DFT results

When the reaction Hf(MeCp)2Me2 → Hf(MeCp)Me2* + MeCp* (Hf(MeCp)2Me2 = dimethylbis(methylcyclopentadienyl)hafnium) on TiN (100), bare (1.78 nm² cell) is calculated with r²SCAN+rVV10, the net Bader charge of the reacting Ti atom at the TS is 1.84 e and the net Bader charge of the reacting Hf atom at the TS is 2.21 e.
We ran r²SCAN+rVV10 on the reaction Mo(PhEt)(PhEt·H)* + H2 → MoH(PhEt)* + PhEt·H2 on methylated amorphous SiO2 (a model of SiOCH), with 2.8 Si-CH3 and 1.4 OH per nm², carrying the product of O-H* + Mo(PhEt)2 → O-Mo(PhEt)(PhEt·H)* (1.45 nm² cell) (remark: one patch of a glass that a learned potential made; the precursor's own reaction is doubtful; the slab may have a lower form) and found that its bond distance of the new Mo-H bond in the final state is 1.70 angstrom.
When MoO2Cl2 adsorbed on a full inhibitor layer of (dimethylamino)trimethylsilane (bound by SiMe3(NMe2) + F* → C2H6N* + SiC3H9F; 2.5 per nm²) on fluorine-functionalized amorphous HfO$_2$ at a coverage of 6.7 F/nm² (1.19 nm² cell) is calculated with transition-state theory on r²SCAN+rVV10 (remark: not checked against measurements; one patch of a glass that a learned potential made; the slab has a lower form; with estimated vibrations), the Arrhenius E$_a$ for molecular desorption at 400 °C is 1.29 eV, the log₁₀ of the Arrhenius prefactor for desorption of the intact molecule, in s⁻¹, at 400 °C is 18.0, the decadic logarithm of the molecular desorption rate constant in s⁻¹ at 250 °C is 5.6, the decadic logarithm of the molecular desorption rate constant in s⁻¹ at 400 °C is 8.4 and the decadic logarithm of the molecular desorption rate constant in s⁻¹ at 550 °C is 10.1.
When the reaction [C6H5N]H* + AlEt3 → [C6H5N]AlEt2* + C2H6 (AlEt3 = triethylaluminium) at a full inhibitor layer of aniline (bound by aniline → C6H6N* + ½ H2; 2.7 per nm²) on bare W(110) (1.48 nm² cell, gas at 10 Pa) is calculated with transition-state theory on optB88-vdW//r²SCAN+rVV10 (remark: not checked against measurements; with estimated vibrations), the log10(r$_{net}$ / s⁻¹) per site at 150 °C, competing reactions neglected is -0.7, the log10(r$_{net}$ / s⁻¹) per site at 250 °C, competing reactions neglected is -0.5 and the log10(r$_{net}$ / s⁻¹) per site at 350 °C, competing reactions neglected is -0.9.
We ran transition-state theory on optB88-vdW//r²SCAN+rVV10 on the reaction C8H18O3P* + H2O → OctPO3H2 + OH* at a full inhibitor layer of octylphosphonic acid (bound by OctPO3H2 → PC8H18O3* + ½ H2; 5.7 per nm²) on bare Ru(0001) (1.57 nm² cell, gas at 10 Pa) (remark: r2SCAN+rVV10 missed its lab check on layers' densities and losses; a higher saddle may lie on the way; includes a rearrangement of the surface; other bonds change too) and found that its log10(r$_{net}$ / s⁻¹) per site at 150 °C, competing reactions neglected is -26.1, its log10(r$_{net}$ / s⁻¹) per site at 250 °C, competing reactions neglected is -21.0, its log10(r$_{net}$ / s⁻¹) per site at 350 °C, competing reactions neglected is -17.6 and its log10(r$_{net}$ / s⁻¹) per site at 450 °C, competing reactions neglected is -15.2.
We ran transition-state theory on r²SCAN+rVV10 on the reaction [C6H6N]* + RuCpEt(CO)2 → Et* + [C6H6N]Ru(C5H5)(CO)2 (RuCpEt(CO)2 = dicarbonyl(cyclopentadienyl)(ethyl)ruthenium) at a full inhibitor layer of aniline (bound by aniline → C6H6N* + ½ H2; 5.4 per nm²) on bare (111) face of copper (1.48 nm² cell, gas at 10 Pa) (remark: not checked against measurements; a surface atom is drawn up, over an unknown barrier; an inhibitor lifts off the surface, over an unknown barrier; from a constrained structure, not a true saddle; with estimated vibrations) and found that its log10 of the prefactor of the reaction from the adsorbed state in s⁻¹ at 250 °C is 12.2 and its base-10 logarithm of the unimolecular rate constant from the adsorbed state in s⁻¹ at 250 °C is -23.2.
When the reaction MoOF3* + H2 → MoHOF2* + HF on a-Ta$_2$O$_5$ (4.7 OH/nm²) bearing O-MoOF$_3$* from O-H* + MoOF$_4$ → O-MoOF$_3$* + HF (1.27 nm² cell, gas at 10 Pa) is calculated with transition-state theory on r²SCAN+rVV10 (remark: not checked against measurements; an unconfirmed saddle; one patch of a glass that a learned potential made; the precursor's own reaction is doubtful; the slab has a lower form; with estimated vibrations), the log10(r$_{net}$ / s⁻¹) per site at 150 °C, competing reactions neglected is -13.7, the log10(r$_{net}$ / s⁻¹) per site at 250 °C, competing reactions neglected is -10.1, the log10(r$_{net}$ / s⁻¹) per site at 350 °C, competing reactions neglected is -7.7 and the log10(r$_{net}$ / s⁻¹) per site at 450 °C, competing reactions neglected is -6.1.
When bis(ethylcyclopentadienyl)ruthenium adsorbed on a full inhibitor layer of phenol (bound by phenol → C6H5O* + H*; 1.7 per nm²) on a-Si$_3$N$_4$ slab terminated by NH$_2$ (4.3 nm⁻²) and NH (4.3 nm⁻²) (1.16 nm² cell, gas at 10 Pa) is calculated with transition-state theory on HSE06-D3(BJ)//r²SCAN+rVV10 (remark: not checked against measurements; one patch of a glass that a learned potential made; the slab has a lower form; with estimated vibrations), the log10 of the equilibrium fractional coverage by the intact molecule at 250 °C, ignoring reactions is -3.6.